Computed values

* amorphous HfO2 with 6.7 OH per nm², reaction O-H* + Mo(NMe2)4 → O-Mo(NMe2)3* + HNMe2 (Mo(NMe2)4 = tetrakis(dimethylamido)molybdenum), 1.19 nm² cell: rev-vdW-DF2//r2SCAN+rVV10 (remark: r2SCAN+rVV10 missed its lab check on barriers; a spin crossing wasn't calculated; its electronic state is in doubt; one patch of a glass that a learned potential made; the path was followed in a higher electronic state) apparent barrier (transition state vs. separated reactants) -0.84 eV
* bare W(110), reaction [C8H17S]* + Hf(NMe2)4 → NMe2* + [C8H17S]Hf(NMe2)3 (Hf(NMe2)4 = tetrakis(dimethylamido)hafnium) at a full inhibitor layer of 1-octanethiol (bound by OctSH → C8H17S* + ½ H2; 6.1 per nm²), 1.48 nm² cell, gas at 10 Pa: transition-state theory on r2SCAN+rVV10 (remark: not checked against measurements; an inhibitor lifts off the surface, over an unknown barrier; from a constrained structure, not a true saddle; with estimated vibrations) activation energy of the reaction from the adsorbed state, from the local Arrhenius slope at 250 °C 10.27 eV, lg(A/s⁻¹) for the forward reaction of the adsorbed reactant, T = 250 °C 8.5, lg(k/s⁻¹) for the reaction starting from the adsorbed state, 250 °C -90.4, log10 γ (γ = reaction probability per collision) at 250 °C -105.8
* amorphous MoO3 with 4.1 OH per nm² (a model of molybdenum's native oxide), reaction Ru(tmm)(CO)3 → Ru(tmm)(CO)2* + CO (Ru(tmm)(CO)3 = tricarbonyl(trimethylenemethane)ruthenium) at a full inhibitor layer of pyridine (bound by pyridine → C5H4N* + H*; 2.0 per nm²), 1.46 nm² cell: r2SCAN+rVV10 (remark: not checked against measurements; its electronic state is in doubt; one patch of a glass that a learned potential made) apparent barrier (transition state vs. separated reactants) 0.91 eV, inhibitor-induced shift in transition-state energy (inhibited minus uninhibited surface, each at its best site) 0.12 eV, reaction energy from the separated reactants to the separated products 0.97 eV
* a-Al2O3 with a surface OH coverage of 7.2 per nm², MoCl5 adsorbed on a full inhibitor layer of phenylphosphonic acid (bound by PhPO3H2 + OH* → PC6H6O3* + H2O; 3.6 per nm²), supercell area of 1.11 nm²: rev-vdW-DF2//r2SCAN+rVV10 (remark: not checked against measurements; includes a rearrangement of the surface; one patch of a glass that a learned potential made; the slab has a lower form) molecular adsorption energy, E(surface + molecule) − E(surface) − E(molecule) -0.83 eV
* Si0.5Ge0.5(100)-(2×1), with one H on each dimer atom, reaction Ge-H* + MoOCl4 → Ge-MoOCl3* + HCl, 1.22 nm² cell: rev-vdW-DF2//r2SCAN+rVV10 (remark: not checked against measurements; one random arrangement of the alloy) energy of the adsorbed products relative to the separated reactants -0.58 eV, reaction energy from the separated reactants to the separated products -0.39 eV, energy required to desorb the gaseous product 0.19 eV
* clean copper (111) surface, triethylaluminium adsorbed on a full inhibitor layer of aniline (bound by aniline → C6H6N* + ½ H2; 5.4 per nm²), less one molecule per cell,, supercell area of 1.48 nm²: transition-state theory on r2SCAN+rVV10 (remark: not checked against measurements; with estimated vibrations) Arrhenius activation energy of molecular desorption at 250 °C 0.61 eV, log10(A_des / s⁻¹) for molecular desorption at 250 °C 17.5, common logarithm of k_des in s⁻¹ for the molecularly adsorbed species leaving intact at 150 °C 10.2, common logarithm of k_des in s⁻¹ for the molecularly adsorbed species leaving intact at 250 °C 11.6, common logarithm of k_des in s⁻¹ for the molecularly adsorbed species leaving intact at 350 °C 12.6
* TiN(100) (clean surface), reaction W(CO)6 → W(CO)5* + CO* at a full inhibitor layer of aniline (bound by aniline → C6H6N* + ½ H2; 4.5 per nm²), supercell area 1.78 nm², p_gas = 10 Pa: transition-state theory on rev-vdW-DF2//r2SCAN+rVV10 (remark: not checked against measurements; an unconfirmed saddle; its electronic state is in doubt; the product can fall back, so it assumes a further step that takes 1 s; with estimated vibrations) log10 of the net rate per site in s⁻¹ at 150 °C, ignoring competing reactions -28.9, log10 of the net rate per site in s⁻¹ at 250 °C, ignoring competing reactions -26.2, log10 of the net rate per site in s⁻¹ at 350 °C, ignoring competing reactions -24.3
* amorphous Si3N4 surface with 4.3 NH2 nm⁻² and 4.3 NH nm⁻², tricarbonyl(trimethylenemethane)ruthenium adsorbed on a full inhibitor layer of phenol (bound by phenol → C6H5O* + H*; 1.7 per nm²), less one molecule per cell,, supercell area of 1.16 nm²: HSE06-D3(BJ)//r2SCAN+rVV10 (remark: not checked against measurements; one patch of a glass that a learned potential made; the slab has a lower form) molecular adsorption energy, E(surface + molecule) − E(surface) − E(molecule) -0.83 eV
* a-InGaZnO4 with a surface OH coverage of 6.9 per nm², reaction HfCp(NMe2)3 → Hf(C5H5)(NMe2)2* + NMe2* (with further changes of bonds; HfCp(NMe2)3 = (cyclopentadienyl)tris(dimethylamido)hafnium), supercell area of 1.16 nm²: optB88-vdW//r2SCAN+rVV10 (remark: not checked against measurements; one patch of a glass that a learned potential made; other bonds change too; the slab has a lower form) energy of the adsorbed products relative to the separated reactants -1.66 eV
* Cl/Si(100)-(2×1) (1 Cl per dimer atom) vs a-SiO2 (OH density 4.1 nm⁻²), initial uptake of bis(ethylbenzene)molybdenum with no inhibitor, P_prec = 10 Pa: transition-state theory on r2SCAN+rVV10 (no better than guessing on published processes) (remark: this method missed its lab check on sticking probabilities; first steps on ideal surfaces, not a film's selectivity; one patch of a glass that a learned potential made; the limits are for a further step that takes 1 s or no time; the slab has a lower form; this approach missed its lab check on selectivity; uptake on Cl-terminated Si is rough; uptake on SiO2 is rough) lower bound on log10 of the ratio of the uptake rate on Cl-terminated Si to that on SiO2 at 150 °C -16.4, lower bound on log10 of the ratio of the uptake rate on Cl-terminated Si to that on SiO2 at 250 °C -13.5, lower bound on log10 of the ratio of the uptake rate on Cl-terminated Si to that on SiO2 at 350 °C -11.5, upper bound on log10 of the ratio of the uptake rate on Cl-terminated Si to that on SiO2 at 150 °C -14.9, upper bound on log10 of the ratio of the uptake rate on Cl-terminated Si to that on SiO2 at 250 °C -9.7, upper bound on log10 of the ratio of the uptake rate on Cl-terminated Si to that on SiO2 at 350 °C -6.1
* clean ruthenium (0001) surface, reaction Si(OH)(OtBu)3 → Si(OH)(OtBu)2* + OtBu* (Si(OH)(OtBu)3 = tris(tert-butoxy)(hydroxy)silane) at a full inhibitor layer of butanethiol (bound by BuSH → C4H9S* + ½ H2; 5.7 per nm²), supercell area of 1.57 nm²: optB88-vdW//r2SCAN+rVV10 (remark: not checked against measurements; a surface atom is drawn up, over an unknown barrier; from a constrained structure, not a true saddle) apparent barrier (transition state vs. separated reactants) 6.23 eV, energy barrier with respect to the adsorbed state 7.20 eV, inhibitor-induced shift in transition-state energy (inhibited minus uninhibited surface, each at its best site) 7.23 eV
* bare cubic TaN(100), distorted, reaction Ru(EtCp)2 → C14H17Ru* + H* (by C-H scission, on the surface's metal atoms; Ru(EtCp)2 = bis(ethylcyclopentadienyl)ruthenium), 1.54 nm² cell: r2SCAN+rVV10 (remark: not checked against measurements; a structure isn't fully relaxed; the ideal slab's distortion is peculiar to this cell) ΔE, separated reactants → adsorbed products, annealed surface -2.23 eV